First-principles data

At the r2SCAN+rVV10 level, 2-butyne adsorbed on α-cristobalite SiO2(101) with 4.9 single silanols per nm² (intact molecule, surface coverage 0.61 nm^-2) (remark: this method missed its lab check) shows an adsorption energy (negative if bound) of -0.58 eV.

At the rev-vdW-DF2//r2SCAN+rVV10 level, EtSH adsorbed on Si(111), with one H on each top Si atom (intact molecule, surface coverage 0.87 nm^-2) (remark: not checked against measurements) shows an adsorption energy (negative if bound) of -0.26 eV.